Simulation summary

With DFT (r2SCAN), we obtain for Pb2FeTaO6 (P4/mmm) (+0.8% biaxial strain in the (001) plane) (remark: not the ground state; doubtful) an E_strained − E_unstrained of 1.700 meV atom⁻¹ and an average of the two in-plane principal stresses (tension taken as positive) of 2.732 GPa.

With vdW-DF2, we obtain for alpha-titanium tribromide a net spin moment of 0.25 μB per atom.

With DFT-PBEsol, we obtain for Al4InN6Sc (No. 8) (ε_biax = +0.75% in the (010) plane) a mean atomic volume of 11.9 Å^3/atom.

Calculations on S4TeZn5 (No. 160) with DFT-PBE yield a formation energy per atom of -0.75 eV/atom.